DFT results

PBEsol predicts that Sb substituting for Te in CdTe (space group Imm2) (under +1% of biaxial strain in the (110) plane, 1 in 16) has an energy of substitution of 1.5 eV. PBE+D4 predicts that the point defect Si_N (site 5 of 6) in GaAl5N6 (space group P3m1, no. 156) (1 in every 24 substituted) (remark: doubtful: it includes the strain energy of another functional's geometry) has an energy of substitution of 6.6 eV. PBEsol gives the point defect Fe_Co (site 2 of 2) in Co3NiSi8 (space group Fmmm, no. 69) (1 in every 6 substituted) (remark: doubtful: it includes the strain energy of another functional's geometry) an energy of substitution of 0.4 eV. PET-OMat-S+D3(BJ) (machine-learned potential) gives Sb substituting for Te in Ga4TeSe2S (space group P3m1) (1 in 4) an energy of substitution of 1.0 eV. PBE+D3(BJ) predicts that the point defect As_Se (site 5 of 5) in ordered NbS0.75Se1.25 (space group P3m1, no. 156) (1 in every 15 substituted) has an energy of substitution of 1.5 eV. PBE predicts that Sb substituting for Sn in Au5Sn (space group R32) (1 in 4) (remark: doubtful: it includes the strain energy of another functional's geometry) has an energy of substitution of 0.4 eV. PBEsol predicts that the point defect P_Si in 2H-SiC (space group P6_3mc, no. 186) (1 in every 18 substituted) has an energy of substitution of 2.2 eV. PBE gives the point defect S_C in WC-type TaC (1 in every 18 substituted) an energy of substitution of -1.5 eV. PBEsol predicts that the point defect Si_Sb (5-fold site) in SrCu2Sb2 (space group Cmme, no. 67) (1 in every 12 substituted) has an energy of substitution of 0.3 eV. MACE-MPA-0 (machine-learned potential) predicts that the point defect Pb_In (site 1 of 4) in In4GaAlP6 (space group P1, no. 1) (1 in every 16 substituted) has an energy of substitution of 1.3 eV. PBE predicts that Mg substituting for Sb in ScGeSbTe4 (space group R3m) (1 in 4) (remark: doubtful: it includes the strain energy of another functional's geometry) has an energy of substitution of -1.7 eV. RPBE predicts that the point defect C_N in w-BN (1 in every 18 substituted) (remark: doubtful: it includes the strain energy of another functional's geometry) has an energy of substitution of 3.9 eV. SCAN predicts that Cd substituting for Al in alpha-AlF3 (space group R-3c) (1 in 8) (remark: doubtful: it includes the strain energy of another functional's geometry) has an energy of substitution of 10.2 eV. MACE-MPA-0 (machine-learned potential) predicts that the point defect P_S (site 2 of 2) in ordered PbS0.75Se0.25 (space group R-3m, no. 166) (1 in every 12 substituted) has an energy of substitution of 1.6 eV. PBEsol predicts that Zn substituting for Ga (next to 2 As and 2 P) in Ga2Al2As3P (space group Pm) (1 in 8) has an energy of substitution of 0.8 eV. r2SCAN predicts that the point defect Si_As in In3NAsSb (space group P3m1, no. 156) (1 in every 4 substituted) (remark: doubtful: it includes the strain energy of another functional's geometry) has an energy of substitution of 1.4 eV. LDA gives the point defect S_C in Si3C (space group R-3m, no. 166) (1 in every 8 substituted) (remark: doubtful: the cell, or its vacuum, may be too small for this result) an energy of substitution of -0.8 eV. PBE+D3(BJ) gives the point defect Sb_Te in WTiS2Te2 (space group P-6m2, no. 187) (1 in every 8 substituted) an energy of substitution of 0.3 eV. PBEsol gives the point defect Al_Ni in Fe2CoNi2 (space group I4/mmm, no. 139) (1 in every 10 substituted) an energy of substitution of -1.3 eV. PET-OMat-S (machine-learned potential) gives the point defect Ni_Si in LuRu2Si2 (space group I4/mmm, no. 139) (1 in every 10 substituted) an energy of substitution of 2.3 eV. LAK predicts that the point defect Mg_In in In2Ge2O7 (space group Fd-3m, no. 227) (1 in every 8 substituted) (remark: doubtful: it includes the strain energy of another functional's geometry) has an energy of substitution of -0.2 eV. r2SCAN predicts that the point defect S_Te in NiTeSe (space group P3m1, no. 156) (1 in every 9 substituted) (remark: doubtful: it includes the strain energy of another functional's geometry) has an energy of substitution of -0.1 eV. PBE+D3(BJ) gives the point defect In_Sn in ordered Sn0.5Ge0.5S2 (space group P3m1, no. 156) (1 in every 4 substituted) an energy of substitution of 0.8 eV. PBEsol gives the point defect Pt_Ni in LaNi2Ge2 (space group I4/mmm, no. 139) (1 in every 10 substituted) an energy of substitution of -0.5 eV. PBEsol predicts that the point defect F_O (next to 2 Ge and 1 Si) in ordered Ge0.5Si0.5O2 (space group Cmmm, no. 65) (1 in every 16 substituted) has an energy of substitution of 2.3 eV. PBE+D3(BJ) predicts that the point defect Al_Si in stishovite (SiO2) (space group P4_2/mnm, no. 136) (1 in every 8 substituted) (remark: doubtful: it includes the strain energy of another functional's geometry) has an energy of substitution of 0.8 eV. PET-OMat-S (machine-learned potential) predicts that the point defect Al_Sn in ordered Sn0.125Si0.875 (space group P3m1, no. 156) (1 in every 4 substituted) has an energy of substitution of -0.2 eV. rev-vdW-DF2 gives the point defect Sc_W in ordered W0.5Mo0.5Se2 (space group P-6m2, no. 187) (1 in every 4 substituted) an energy of substitution of -0.4 eV. PBEsol gives the point defect Sn_Zr (next to 3 C and 3 N) in Zr3CN2 (space group P-3m1, no. 164) (1 in every 12 substituted) an energy of substitution of 5.8 eV. r2SCAN gives the point defect Sb_S in PtSSe (space group C2/m, no. 12) (1 in every 12 substituted) (remark: doubtful: it includes the strain energy of another functional's geometry) an energy of substitution of 0.1 eV. PET-OMAD-S (machine-learned potential) predicts that the point defect Bi_Zn in ZnSnAs2 (space group P-4m2, no. 115) (1 in every 8 substituted) has an energy of substitution of 1.8 eV. PBE+D3 predicts that the point defect I_Se (site 1 of 3) in ordered SnS1.25Se0.75 (space group P1, no. 1) (1 in every 6 substituted) (remark: doubtful: it includes the strain energy of another functional's geometry) has an energy of substitution of -0.2 eV.